| Crystal | Symmetry | System | Functional | Remark | Result |
|---|---|---|---|---|---|
| orthorhombic Ge2SiSn | Pmm2 | neutral V(Ge) (site 3 of 6), 32-atom cell, from the pure elements | LDA | doubtful: it includes the strain energy of another functional's geometry | E_form 2.6 eV |
| tetragonal CdPb2SSe2 (100) | I4mm | 8.4 Å film | r2SCAN | - | surface energy γ 0.2 J m-2 |